First-principles data

When the reaction O-[C6H15Si]* + Ru(EtCp)2 → O-Ru(EtCp)* + [C6H15Si]EtCp (Ru(EtCp)2 = bis(ethylcyclopentadienyl)ruthenium) at a full inhibitor layer of butyl(dimethylamino)dimethylsilane (bound by SiMe2(nBu)(NMe2) + H* → SiC6H15* + C2H7N; 2.1 per nm²), less one molecule per cell, on OH-terminated amorphous SiO2 (4.1 OH nm⁻²) (1.45 nm² surface unit cell, gas-phase pressure of 10 Pa) is calculated with transition-state theory on HSE06-D3(BJ)//r2SCAN+rVV10 (remark: not checked against measurements; a higher saddle may lie on the way; from a constrained structure, not a true saddle; one patch of a glass that a learned potential made; the slab has a lower form; with estimated vibrations), the log10 of the net rate per site in s⁻¹ at 150 °C, for this reaction in the absence of competing ones is -41.1, the log10 of the net rate per site in s⁻¹ at 250 °C, for this reaction in the absence of competing ones is -33.7 and the log10 of the net rate per site in s⁻¹ at 350 °C, for this reaction in the absence of competing ones is -28.7.